GaAs (110) with a Cu overlayer by r2SCAN with HSE06 band edges (remark: this method failed a lab check: a barrier's change between two contacts on one III–V crystal; this method failed a lab check: a barrier's change between two nitrides or other such compounds on Si or Ge) => electron barrier 0.59 eV, hole barrier 0.63 eV; vs experimental value: Cu on GaAs: Schottky barrier for electrons = 0.82 eV (298 K, vacuum-cleaved surface, photoresponse), Schottky barrier for holes = 0.45 eV (single crystal, (100) face, p-type, I-V)
TiAl (110)/SrTiO3 (100) by r2SCAN+rVV10 => shortest distance across 2.01 Å, interface dipole 0.18 eV
NbRh3 (100)/TiCoSb (100) by r2SCAN+rVV10 (remark: this method failed a lab check: work of separation) => work of separation 3.97 J/m²
P63mc BeO(10-10) on Fm-3m Pd(100) by r2SCAN+rVV10 (remark: this method missed its lab check) => electronic permittivity of the film along the normal 2.95
RbN3 (112)/CaSe (100) by r2SCAN+rVV10 => work of separation 0.48 J/m², shortest distance across 2.50 Å, interface dipole -1.49 eV
a-SiO2/largely crystalline HfO2 stack with a dipole layer of 75% Ac/25% Ce oxide by r2SCAN (remark: a learned potential made the glass) => threshold shift -0.518 V, added thickness 3.265 Å, energy per cation from its crystalline oxide -0.410 eV
In0.625Al0.375As/In0.5625Al0.4375As0.75Sb0.25 on In0.5Ga0.5As(001) by HSE06 with spin–orbit coupling => electron barrier from the first layer into the second 0.142 eV, hole barrier from the first layer into the second -0.308 eV, calculated first layer's gap 1.154 eV, calculated second layer's gap 0.988 eV
Ge (111) with a NiSi2 overlayer by r2SCAN => interface energy 0.36 J/m²
ZnS (110) with a VSi2 overlayer by r2SCAN => interface energy 1.71 J/m²
I-42m Cu2HgGeS4(001) on I41/a CaZnF4(001) by r2SCAN+rVV10 with HSE06 band edges => valence offset (film less substrate) 5.11 eV, conduction offset (film less substrate) -1.63 eV
NbPd on top of amorphous ZrO2 by r2SCAN with HSE06 band edges (remark: a learned potential made the glass; doubtful) => hole barrier 3.841 eV
Ti-terminated aluminium diboride-structured TiB2 (0001)/Ag (111) interface by r2SCAN+rVV10 => work of separation 3.36 J/m², work of adhesion (at most twice the metal's surface energy) 2.48 J/m², contact angle 0 degrees, spacing 2.26 Å
amorphous Ba0.9Al0.1O1.05 on top of 3C-SiC by r2SCAN with hybrid band edges (remark: a learned potential made the glass; this method failed its lab check) => electron barrier 1.633 eV, hole barrier 0.257 eV
In0.5Al0.375Ga0.125As/InP on InP(110) by HSE06 with spin–orbit coupling => electron barrier from the first layer into the second -0.052 eV, hole barrier from the first layer into the second 0.253 eV, calculated first layer's gap 1.183 eV, calculated second layer's gap 1.384 eV
monoclinic HfZrO4 (001) [ferroelectric hafnia (100)]/Ge4As2Te7 (0001) by r2SCAN+rVV10 => work of separation 0.34 J/m², shortest distance across 3.15 Å, interface dipole 0.19 eV
TaN-terminated ε-Fe2N-structured Ta2N (−12−11)/Cu (111) interface by r2SCAN+rVV10 => work of separation 3.39 J/m², work of adhesion (at most twice the metal's surface energy) 3.39 J/m², contact angle 34 degrees, spacing 2.12 Å
amorphous La0.9Sc0.1O1.5 on top of Si by r2SCAN with hybrid band edges (remark: a learned potential made the glass; this method failed its lab check) => electron barrier 1.607 eV, hole barrier 2.267 eV
In(101) on ZrO2(111) (baddeleyite structure) by r2SCAN+rVV10 with HSE06 band edges => electron barrier 0.99 eV
Er5Si3 on c-BN(110) by r2SCAN => interface energy 2.63 J/m²
Sn substituting for Si at the TiSi(010)/Si(110) interface, 1.59×10¹⁴ atoms/cm² by HSE06 (remark: an idealized interface; the same calculation in r2SCAN failed its lab check) => electron barrier 0.50 eV, hole barrier 0.65 eV
Ge (110) with a Zr2Ga overlayer by r2SCAN => interface energy -0.29 J/m²
Cmc21 Rb2S3(100) on Pn-3m Cu2O(110) by r2SCAN+rVV10 with HSE06 band edges => valence offset (film less substrate) -0.14 eV, conduction offset (film less substrate) 0.31 eV
monolayer WS2 on Au(110) by r2SCAN+rVV10 => unrelaxed work of separation 0.687 J/m², spacing 2.532 Å, work function of the contact 5.010 eV, change of vacuum level on adding the sheet -0.541 eV
P-6m2 GaSe(0001) on C2/c Y2SiO5(20-1) by r2SCAN+rVV10 with HSE06 band edges => valence offset (film less substrate) 1.83 eV, conduction offset (film less substrate) -2.95 eV